Calculations on an O vacancy with added H near the SiO2/Si(001) interface (0.5 Å into the a-SiO2 from interface 1) with DFT (r2SCAN) (remark: one site in one model; the same calculation in HSE06 missed its lab check) yield a transition level above valence band of Si (+1/0) of 0.68 eV and a transition level above valence band of Si (0/-1) of 0.75 eV.
With DFT (r2SCAN), we obtain for an O vacancy near the interface of HfO2/SiO2 on Si(001) (2.3 Å into the amorphous SiO2 from interface 3, the second interface of SiO2 with HfO2, at a site bonded to 2 Si) (remark: one site in one model; a metastable level in HSE06; includes a wider rearrangement of the stack; not converged with the cell's size; the same calculation in HSE06 missed its lab check) a transition level above valence band of Si (+2/+1) of 0.51 eV.